| Compound | Symmetry | Case | Theory | Remark | Result |
|---|---|---|---|---|---|
| Ba3SrO4 | Pm-3m | +3% uniaxial strain along [001] | PBE | - | volume 20.9 Å³/atom |
| CsCl-type IrAl | - | under 8 GPa | r2SCAN | doubtful | density of states within about 0.2 eV of the Fermi level 0.212 states/eV per atom; mean Fermi velocity 5.298 10⁵ m/s |
| rhombohedral Co₃NiSi₄ | R3, no. 146 | - | PBEsol | - | density of states within about 0.2 eV of the Fermi level 0.402 states/eV per atom |
| B4P2AsSb | Pmm2 | +2% uniaxial strain along [001] | PBEsol | - | volume 13.7 Å³/atom |
| rhombohedral Co₃InPbS₂ | R3̄m, no. 166 | - | PBEsol | - | lattice constant a 5.294 Å; lattice constant c 13.47 Å; density 8.574 g/cm³; mean distance to the nearest neighbour 2.295 Å; shortest distance from Co to its first shell of neighbours 2.141 Å; longest distance from Co to its first shell of neighbours 2.141 Å |
| orthorhombic ordered Mo₀.₂₅W₀.₇₅S₂ | Imm2, no. 44 | - | r2SCAN+rVV10 | doubtful: it includes the strain energy of another functional's geometry | energy of formation -0.99 eV/atom |
| tetragonal GdErV₂O₈ | I4̄m2, no. 119 | under +1.2% shear between [110] and [001] | CHGNet 0.3.0 (machine-learned potential) | - | energy relative to the unstrained cell 0.183 meV/atom; shear stress 0.347 GPa |
| monoclinic ordered W₀.₅Mo₀.₅Si₂ | P2, no. 3 | +1% biaxial strain parallel to (100) | PBEsol | - | energy relative to the unstrained cell 4.203 meV/atom; mean in-plane stress, positive in tension 5.039 GPa |